First-principles data

Compound & Space group & System & Theory & Result \\
\hline
TiVMoSi$_{6}$ & P2 & - & DFT-PBEsol & density of states within about 0.2 eV of the Fermi energy 0.401 states/eV per atom \\
SiC & P63/mmc & +2% uniaxial strain along [11-20], other dimensions held & DFT (LDA) & density of states within about 0.2 eV of the Fermi energy 0.112 states/eV per atom; strain-induced change in total energy 5.861 meV/atom; σ$_{uniaxial}$ (tensile > 0) 11.13 GPa \\